Computed values

Within B2GP-PLYP-D3(BJ)//ωB97X-D3(BJ), the gas-phase dissociation ZrF4(PMe3) → ZrF4 + PMe3 (remark: not checked against measurements) is found to have a bond dissociation energy (BDE) at 0 K of 0.96 eV.
Within r2SCAN ΔSCF on r2SCAN+rVV10 geometries, a Cl atom (bonded to Ti, and to Mo of the surface) of intact adsorbed TiCl4 on O(2×1)/Mo(110) with threefold-hollow adsorption at θ_O = 0.5 (adsorbed at an areal density of 0.89/nm²) (remark: its lab check passed, but had no case like this; partly dissociated, with a bond stretched by over 18%; at best metastable, as a reacted form is lower) is found to have a Cl 2p3/2 binding energy (referenced to the Fermi level, calibrated to one measured line) of 198.85 eV.
Within HSE06 ΔSCF on r2SCAN+rVV10 geometries, a C atom (bonded to 3 H and N; one of 2 alike) of intact adsorbed SiMe3(NMe2) on amorphous HfO2 surface at a coverage of 6.7 F atoms per nm² (adsorbed at an areal density of 0.84/nm²) (remark: its lab check passed, but had no case like this; one small patch, and a learned potential made the glass; the surface is metastable, as it has a lower form) is found to have a binding energy E_b of the carbon 1s level with respect to the vacuum level of the surface without adsorbates (calibrated to one measured line) of 291.44 eV.
polar orthorhombic Hf0.5Zr0.5O2 (space group Pca2_1) with 3.12% of the cations replaced by Ga and 1.56% of the anions replaced by F (no applied stress, one quasirandom Zr16Hf15GaO63F supercell, lowest-energy route found for polarity inversion of 32 f.u., path unconstrained) was studied in LDA (remark: not checked against measurements; its saddle is one of uniform reversal), where its activation barrier for ferroelectric switching equals 44.6 meV per formula unit.
Within transition-state theory on ωB97M-V//r2SCAN+rVV10, Mo(CO)6 adsorbed on a full inhibitor layer of acetylacetone (enol) (bound by Hacac + OH* → C5H7O2* + H2O; 3.6 per nm²), less one molecule per cell, on amorphous Al2O3 film surface with an areal OH density of 7.2/nm² (1.11 nm² supercell, gas pressure 10 Pa) (remark: not checked against measurements; one patch of a glass that a learned potential made; the slab has a lower form; with estimated vibrations) is found to have a log10 θ_eq of the intact molecule at 250 °C, neglecting reactions of -8.2.
β-Ga2O3:F (C2/m, [F] = 9.5×10²⁰ cm⁻³, on 1.67% of O sites) (neutral impurity under periodic boundary conditions, site surrounded by 3 Ga (1 being tetrahedral), site-symmetry group m (C_s), cell held at the undoped r2SCAN lattice, without spin-orbit coupling) was studied in HSE06 on r2SCAN geometries (remark: not checked against measurements), where its theoretical band gap of the pristine host equals 4.151 eV.
Within PBE0-D3(BJ) on r2SCAN+rVV10 geometries, one Kr atom in non-crystalline sp² BN (lowest-energy site in one cell, centered 2.87 Å from the nearest atom of the pristine glass, shortest contact Kr–N 3.05 Å) (remark: not checked against measurements; the glass is a bond-switching model) is found to have an E_sol (vs. free gas, < 0 if bound) of 0.07 eV.
Ge–Sn bond cleavage in GeF3-SnH3 (a cluster model of GeSn) by HF in aqueous solution (3 added explicit waters, c(etchant) = 1 mol/L, along the associative path) was studied in ωB97M-V/SMD//B3LYP-D4 (remark: this method missed its lab check), where its ΔG_RC relative to isolated reactants (T = 25 °C) equals 31.3 kJ mol⁻¹, its relative Gibbs energy of intermediate 1 (adduct, 25 °C, separated reactants = 0) equals 30.5 kJ mol⁻¹, its Gibbs free energy ΔG at 25 °C of the second transition state, in which the Ge–F bond forms and hydrogen is transferred, referenced to infinitely separated reactants equals 73.7 kJ mol⁻¹, its G_rel of intermediate 2 (adduct, 25 °C, reference: reactants at infinite separation) equals 55.0 kJ mol⁻¹, its G(TS3, Ge-Sn breaking) − ΣG(isolated reactants) at 25 °C equals 187.6 kJ mol⁻¹ and its Gibbs free energy of intermediate 3 (bond cleaved, new group on the central atom) relative to the separated reactants at 25 °C equals 175.0 kJ mol⁻¹.
Within PBEsol, the migration of a lattice Rh atom into a neighboring V_Rh site in rhodium silicide (RhSi) (space group P213) (jump vector (-0.19, -0.31, 0.5) in fractional coordinates, jump length 2.89 Å) (remark: not checked against measurements) is found to have an energy barrier E_b of 2.86 eV.
Within rev-vdW-DF2, PF3 on the silicon-terminated PtSi(011) surface, Miller index referred to axes b < a < c (remark: this method missed its lab check on binding energies) is found to have an adsorption free energy in the harmonic approximation at 200 °C and 10 Pa of 0.83 eV, an adsorption free energy in the harmonic approximation at 300 °C and 10 Pa of 1.08 eV and an adsorption free energy in the harmonic approximation at 400 °C and 10 Pa of 1.33 eV.
Within ωB97M-V//ωB97X-D3(BJ), the gas-phase dissociation ZrCp(NMe2)2⁺ → Zr(NMe2)2 + Cp⁺ (remark: not checked against measurements; a ground state's spin is unsure; spin-contaminated) is found to have an E_diss at 0 K of 7.55 eV.
Within scalar-relativistic MP2, an isolated pair of neutral Mg and Cr atoms (lowest electronic state found, relative to the separate atoms) (remark: not checked against measurements) is found to have a V(r = 0.45 Å) of 829.7 eV, a V(r = 0.5 Å) of 606.7 eV, a V(r = 0.6 Å) of 352.1 eV, a V(r = 0.7 Å) of 223.8 eV, a V(r = 0.8 Å) of 148.6 eV and a V(r = 0.9 Å) of 98.39 eV.
Within DD-r2SCAN + one-dimensional multiphonon theory with HSE06 coupling, the vacancy–H complex (Vac_Ge–H_i) in diamond-cubic germanium (net magnetization 1 μB (q = -2), 0 μB (q = -3)) (remark: less sure for a partly filled level; from an extrapolated curve; other routes probably dominate; such values missed their lab check badly, and real capture can be far faster) is found to have a σ_n(T = 300 K) for direct multiphonon capture of an electron at a defect of charge -2 of 5.3e-17 cm².
A surface O atom (bonded to H and Si, and to In of the adsorbate; 0.1 Å above the adsorbate-free surface's top heavy atom) beside the adsorbed product of the step In-O-H* + Hf(NMe2)4 → In-O-Hf(NMe2)3* + HNMe2 (earlier: InMe3 binds at O-H and loses Me as CH4, then H2O replaces the grafted group's Me with OH, releasing CH4 (twice)) on low-cristobalite SiO2 (101) facet terminated by single silanols at 4.9/nm² (adsorbed at an areal density of 0.61/nm²) was studied in r2SCAN ΔSCF on r2SCAN+rVV10 geometries (remark: its lab check passed, but had no case like this; the product may have lower forms), where its binding energy E_b of the oxygen 1s level with respect to the vacuum level of the surface without adsorbates (calibrated to one measured line) equals 539.13 eV, its XPS chemical shift of O 1s from the substrate component equals 1.16 eV, its O 1s CLS in the initial-state approximation, relative to the substrate peak equals 1.09 eV and its final-state (screening) contribution to the O 1s binding energy shift from the substrate line equals 0.07 eV.
Within RPBE//rev-vdW-DF2, the reaction SiC(CH3)(NCH3)2* → Me-amd* + Si* on Ir(111) (Me-amd: N,N'-dimethylacetamidinate) (remark: no saddle was found on the path) is found to have a ΔE_max of the proposed path vs. adsorbed reactant of 0.00 eV.
A vacancy of B in cubic BAs (space group F-43m) (net spin 1 μB at charge -2 and 0 μB at charge -3) was studied in HSE06 (remark: such energies were too low in their lab check), where its vertical photoluminescence energy for electron capture at charge -2 equals 0.16 eV, its E_opt (vertical), electron photoionization to the conduction band from charge -3 equals 0.40 eV, its vertical emission energy for radiative hole capture at charge state -3 equals 1.42 eV and its E_opt (vertical), hole photoionization to the valence band from charge -2 equals 1.67 eV.
An O atom (of a hydroxyl; neighbours Ga at 1.88 Å (which has 4 O), Zn at 2.06 Å (5 O); H at 0.992 Å; 0.99 Å from the defect) at interstitial H (charge +1; as a hydroxyl; nearest metals Zn at 2.3 Å, Ga at 2.4 Å, Zn at 2.8 Å, In at 3.0 Å and Ga at 3.1 Å) in InGaZnO4 (amorphous) was studied in r2SCAN (remark: not checked against measurements; a learned potential made the glass; the structure isn't a minimum in HSE06; includes a lasting rearrangement of the glass; without the cell's charged background, about 0.2 eV higher per unit of positive charge; with the core hole its sign may differ), where its initial-state ΔBE(O 1s) vs. the O mean in the defect-free film equals 1.09 eV and its defect-induced initial-state shift in the O 1s binding energy of the same atom equals 1.56 eV.
Lu-Nb co-doped m-HfO2 (P21/c), 6.25 cat% Lu and 6.25 cat% Nb (zero stress, one Hf28Lu2Nb2O64 special quasirandom structure (SQS)) was studied in r2SCAN+rVV10, where its mean static dielectric constant at fixed strain equals 18.2, its smallest principal component of the clamped static dielectric tensor equals 14.7, its intermediate principal static κ at fixed strain equals 19.1 and its largest eigenvalue of the static dielectric tensor at fixed strain equals 20.7.
I⁻ production by DEA to gas-phase SnI3 with SnI2 as the neutral fragment was studied in ωB97M-V//ωB97X-D3(BJ) (remark: not checked against measurements), where its thermodynamic threshold (T = 0 K) equals -1.97 eV.
a 5-layer stack of WSe2 in AbA CaC AcA CaC AcA stacking (site letters run upward through the stack, cations lowercase and anions uppercase) was studied in r2SCAN+rVV10 (remark: not checked against measurements), where its mean on-site electrostatic potential of layer 2 with respect to that of layer 1 (layers labeled from the bottom) equals 53.6 mV, its net electron transfer from layer 1 to the overlying layer 2 equals -1.49 ×10¹² cm⁻², its mean on-site electrostatic potential of layer 3 with respect to that of layer 2 (layers labeled from the bottom) equals 0.6 mV, its net electron transfer from layer 2 to the overlying layer 3 equals 0.01 ×10¹² cm⁻², its mean on-site electrostatic potential of layer 4 with respect to that of layer 3 (layers labeled from the bottom) equals -0.2 mV and its net electron transfer from layer 3 to the overlying layer 4 equals 0.00 ×10¹² cm⁻².
the reaction RuCp2* → Ru(cyclo[CCHCHCHCH])(Cp)* + H* on Ru(0001) precovered with 7.5 NH per nm² (A = 1.59 nm²) was studied in rev-vdW-DF2 (remark: this method missed its lab check on clean surfaces' barriers), where its activation energy from the adsorbed reactant equals 0.53 eV.
interstitial B at the Σ3 (111)[1-10] symmetric tilt grain boundary in CsCl-type NiAl (7.04 solute atoms per nm²) was studied in LAK + Landauer transport (remark: the same calculation in r2SCAN missed its lab check on pure metals' clean boundaries; the solute changed the boundary's structure; may not be converged), where its increase in resistance-area product over the clean boundary equals 0.451 fΩ m², its specific resistance (resistance × area) equals 1.17 fΩ m², its mean electron reflectance equals 55.8 % and its G/A (Landauer) equals 0.4770 ×10¹⁵ S/m².
Interstitial B in trigonal Te (space group P3121) was studied in r2SCAN+rVV10 (remark: the spin is unsure; a lower state may be missing), where its number of unpaired spins in charge state +1 equals 0.0, its number of unpaired spins in charge state 0 equals 1, its number of unpaired spins in charge state -1 equals 0.0 and its μ_B in the PAW sphere at defect charge state q = 0 equals 0.01 Bohr magnetons.
the gas-phase dissociative ionization e⁻ + HfCl2(NMe2)2 → HfCl(NMe2)2⁺ + Cl + 2 e⁻ was studied in PBE0-D3(BJ)//ωB97X-D3(BJ) (remark: not checked against measurements), where its thermodynamic threshold (T = 0 K) equals 11.38 eV.
H⁻ production by DEA to gas-phase MoH(CO)3 with Mo(CO)3 as the neutral fragment was studied in CCSD(T)//ωB97X-D3(BJ) (remark: not checked against measurements), where its thermodynamic threshold (T = 0 K) equals 0.94 eV.
Within optB88-vdW//rev-vdW-DF2, AlH(2,4-pentanedionate) on RhAl(110) with Al/Rh termination (acac: acetylacetonate) (remark: the same calculation in rev-vdW-DF2 missed its lab check) is found to have a ΔE_form (ref. Al(s), CH4(g), H2O(g), H2(g)) of 1.23 eV.
Within DD-PBE0 on r2SCAN geometries, amorphous Si3N4 with one added Tl atom (q = +1, E_F = E_g/2 above the VBM, average of the lowest-energy sites of all cells) (remark: not checked against measurements; a learned potential made the glass; the guest binds to a flaw of the glass in some cells; the glass settled further in some cells) is found to have a solution energy relative to a free thallium atom of -0.38 eV.
Within transition-state theory on r2SCAN+rVV10 (no better than guessing on published processes), the initial uptake of Hf(NO3)4 with no inhibitor on Cu2O(100) with 5.6 bridging OH per nm² (a model of copper's native oxide) versus amorphous SiO2 with 4.1 OH per nm² (precursor at 10 Pa) (remark: this method missed its lab check on sticking probabilities; first steps on ideal surfaces, not a film's selectivity; one patch of a glass that a learned potential made; the limits are for a further step that takes 1 s or no time; the slab has a lower form; this approach missed its lab check on selectivity) is found to have a lower-bound estimate of the decadic logarithm of the uptake-rate ratio of oxidised Cu to SiO2 at 150 °C of 0.0 and an upper limit of log10 of the uptake rate on oxidised Cu over that on SiO2 at 150 °C of 1.8.
a free pair of neutral boron and chlorine atoms (most stable electronic state found) was studied in scalar-relativistic r2SCAN, where its HOMO energy at 0.07 Å equals -3.08 eV, its HOMO energy at 0.1 Å equals -3.01 eV, its HOMO energy at 0.125 Å equals -2.89 eV, its HOMO energy at 0.15 Å equals -2.86 eV, its HOMO energy at 0.2 Å equals -1.33 eV and its HOMO energy at 0.25 Å equals -1.90 eV.
the aqueous cleavage of the Si-O bond of Si(OH)3-OSn(OH)3 (a cluster model of a silicate of Sn) by water (helped by H3PO4) (3 further explicit waters, etchant at 1 mol/L, associative path) was studied in ωB97M-V/SMD//B3LYP-D4 (remark: this method missed its lab check; the metal has fewer neighbors than in many solids, so may react far more easily than its film; the metal may hold too few waters; forms with a further bridge, which can be much lower, were left out), where its Δ‡G at 25 °C (greatest increase from the reactants or any preceding local minimum) equals 59.2 kJ mol⁻¹ and its log10 of the Eyring rate constant per bond (s⁻¹) at 25 °C and 1 M etchant equals 2.4.
Within LDA, strontium-substituted ZrO2 in the ferroelectric o-phase (Pca21) with a cation doping level of 6.25%, a compensating vacancy concentration of 3.12% of O sites and sequential dopant filling of adjacent (001) cation layers (σ = 0, Zr30Sr2O62 simulation cell, monodomain, direction 1 = longest axis, direction 3 = +P defined from the fluorite structure) (remark: not checked against measurements) is found to have a d31 of 5.1 pm/V, a d32 of -8.5 pm/V, a d15 of 1.3 pm/V and a d24 of 10.3 pm/V.
a free pair of neutral sulfur and scandium atoms (lowest-energy electronic solution found, vs. two non-interacting atoms) was studied in scalar-relativistic MP2 (remark: not checked against measurements), where its V(r = 1 Å) equals 74.53 eV, its V(r = 1.2 Å) equals 31.17 eV, its V(r = 1.3 Å) equals 19.54 eV, its V(r = 1.5 Å) equals 5.739 eV, its V(r = 1.6 Å) equals 1.641 eV and its V(r = 1.8 Å) equals -3.067 eV.